According to transition-state theory on r²SCAN+rVV10, the reaction SiMe3Cl → SiMe3* + Cl* (SiMe3Cl = chlorotrimethylsilane) on bare TiN(100) surface (in-plane cell area 1.16 nm², pressure of the gas 10 Pa) (remark: this method missed its lab check on sticking probabilities; its electronic state is in doubt) has a kB T² d ln k/dT for the reaction from the adsorbed state at 250 °C of 0.85 eV, a log10 of the pre-exponential factor for the reaction from the adsorbed state in s⁻¹ at 250 °C of 12.4, a base-10 logarithm of the unimolecular rate constant from the adsorbed state in s⁻¹ at 250 °C of 4.2, a log kb (base 10, backward reaction, s⁻¹) at 250 °C of 1.5 and a log10 of the forward rate per site in s⁻¹ at 250 °C, ignoring the reverse reaction of -1.8.

According to scalar-relativistic r²SCAN, a pair of neutral Ar and Mo atoms in vacuum (lowest electronic state obtained, classical binary collision, repulsive part of the potential only, molybdenum on argon at rest, incident energy in the lab frame) (remark: not checked against measurements) has a nuclear stopping cross section per target atom at a projectile energy of 340 eV of 578 eV Å², a nuclear stopping cross section per target atom at a projectile energy of 1021 eV of 1040 eV Å², a nuclear stopping cross section per target atom at a projectile energy of 3402 eV of 1780 eV Å² and a nuclear stopping cross section per target atom at a projectile energy of 10206 eV of 2570 eV Å².

At the r²SCAN level, a substitutional chlorine impurity (Cl_O) in low-density (5.24 g cm⁻³) amorphous InGaZnO4 (host O site (original neighbors: Ga 1.82 Å, Zn 1.90 Å, In 2.11 Å), Fermi level: CBM, references: 1/2 Cl2, 1/2 O2) (remark: a learned potential made the glass; not checked against measurements; one site in one model; in a larger cell the conduction band may take its electrons; the ion has left its site, so it's more like an interstitial near a neutral vacancy) shows an E_f (q = -1) of 2.11 eV.

According to PBE0-D3(BJ)//ωB97X-D3(BJ), gaseous Ru(CO)4(PH3) (name: tetracarbonyl(phosphine)ruthenium) (remark: not checked against measurements; the ion is at best metastable) has an AEA of 0.52 eV and a VDE (anion) of 1.77 eV.

At the LAK on r²SCAN geometries level, a Ga atom (bonded to 5 O; 3.99 Å from the defect) at an O vacancy (charge 0; the missing O was bonded to 4 Ga; nearest metals Ga at 1.4 Å, Ga at 2.0 Å, Ga at 2.1 Å, Ga at 2.2 Å and Ga at 3.4 Å) in amorphous Ga2O3 (remark: such values missed their lab check; a learned potential made the glass) shows a quadrupole interaction constant C_Q of the ⁷¹Ga nucleus of -23.5 MHz.

At the HSE06-D3(BJ)//r²SCAN+rVV10 level, the reaction Sc* + Hhfac(g) → Sc(hfac)* + H* (on O) at a top Sc atom (originally bonded to 5 O) on clean bixbyite Sc2O3(111) (1.67 nm² surface cell) (remark: not checked against measurements; a state may be metastable) shows a reaction energy of the ligand's uptake of -2.74 eV.

At the HSE06 level, an N vacancy with added Cl near the interface of SiO2 on Si3N4 (1.1 Å into the a-SiO2 from interface 1) (remark: one site in one model; shallow levels aren't counted) shows a most stable defect charge state with the Fermi energy at the amorphous Si3N4 valence-band edge of 2 e.

At the r²SCAN+rVV10 level, P42/nmc tetragonal HfO2 containing 12.5% titanium on the metal sites (coherent with the (111) plane of the polar phase at 0% biaxial strain, in its own most stable orientation, one SQS supercell (Hf28Ti4O64)) (remark: the tetragonal cell is distorted, and is tetragonal only on average) shows a V per cation of 33.07 Å³ and a half the trace of the in-plane stress tensor (tensile positive) of 0.2 GPa.

According to transition-state theory on ωB97M-V//r²SCAN+rVV10 with a CCSD(T) cluster correction, the reaction SiCl2(g) + H* → SiHCl2* (insertion in a surface bond) at a surface Ge atom on H-covered Ge(110) (1.36 nm² cell) (remark: not checked against measurements) has a decadic logarithm of the rate per available site in 1/s, from the gas phase over the barrier, at 1 Torr and 300 °C of -2.2, a decadic logarithm of the rate per available site in 1/s, from the gas phase over the barrier, at 1 Torr and 400 °C of -1.7, a decadic logarithm of the rate per available site in 1/s, from the gas phase over the barrier, at 1 Torr and 500 °C of -1.2, a log10 k (s⁻¹) for barrier crossing from the adsorbed state, 300 °C of 5.8, a log10 k (s⁻¹) for barrier crossing from the adsorbed state, 400 °C of 6.8 and a log10 k (s⁻¹) for barrier crossing from the adsorbed state, 500 °C of 7.5.

According to B2GP-PLYP-D3(BJ)//ωB97X-D3(BJ), gaseous Os(OH)4 (name: tetrahydroxoosmium) (remark: a ground state's spin is unsure) has a singlet–triplet electronic energy gap (ES − ET) of 0.00 eV and an electronic energy of the S = 2 state relative to the S = 1 state of 0.14 eV.

At the PBE0-D3(BJ) level, the gas-phase reaction SeH(nPr) → Se + C3H8 (remark: not checked against measurements) shows a ΔrH(298 K) of 161.0 kJ mol⁻¹ and a ΔS(298 K, 1 bar) for the reaction of 110 J/(mol K).

According to r²SCAN on r²SCAN+rVV10 geometries, the reaction Si-O + H2 → Si-H + H-O of one molecule with one Si-O bond in fluorosilicate glass (SiOF) with 7 atomic percent fluorine (model composition Si36F8O68) (for one representative 1.62 Å Si–O bond, attacked Si coordinated by 4 O, leaving O by 2 Si, Si–O–Si angle 142°) (remark: the same calculation in r2SCAN+rVV10 missed its lab check on reaction energies; the glass is a bond-switching model) has an E(product) − E(empty glass) − E(free molecule) of 1.25 eV.